Computed values

Ca3W2N6 (101) (I4/mmm, #139), 7.6-Å-thick slab
functional: MACE-MPA-0 (machine-learned potential)
surface energy γ: 1.00 J/m^2

V2TiMoO8 (010) (Immm, #71), 9.8-Å-thick slab
functional: DFT-LDA
remark: doubtful: it includes the strain energy of another functional's geometry
surface energy γ: 1.10 J/m^2

La3RhAu (Cmcm), (110) surface, 11.7 Å film
functional: GGA-PBEsol
surface energy γ: 0.96 J/m^2

D019 WIr3 (10-10), 9.5-Å-thick slab
functional: GGA-PBEsol
surface energy γ: 3.34 J/m^2

TaVN (P3m1), (11-20) surface, 6.0 Å film
functional: GGA-PBEsol
surface energy γ: 3.15 J/m^2

LaBiO2Se (010) (P21/m, #11), 8.1-Å-thick slab
functional: GGA-PBEsol
surface energy γ: 0.59 J/m^2

Ca2Mg3Au2Ga (010) (Cm, #8), 6.5-Å-thick slab
functional: SOGGA
remark: doubtful: it includes the strain energy of another functional's geometry
surface energy γ: 0.97 J/m^2

CaLaPTe (11-20) (R3m, #160), 19.5-Å-thick slab
functional: DFT-LDA
remark: doubtful: it includes the strain energy of another functional's geometry
surface energy γ: 1.04 J/m^2

Ni2Se3 (0001) (R-3c, #167), 5.2-Å-thick slab
functional: PET-OMat-S (machine-learned potential)
surface energy γ: 0.43 J/m^2

Al2CO (110) (I-42d, #122), 7.8-Å-thick slab
functional: GGA-PBEsol
surface energy γ: 2.01 J/m^2

K3NiO2 (100) (P42/mnm, #136), 6.0-Å-thick slab
functional: PET-OMat-S (machine-learned potential)
surface energy γ: 0.46 J/m^2

MgBi2O4 (010) (C2/m, #12), 5.0-Å-thick slab
functional: r2SCAN+D4
surface energy γ: 1.17 J/m^2